We ran r²SCAN on monoclinic Ta$_2$Si$_3$As (P2$_1$/m) and found that its volume is 15.7 A^3/atom.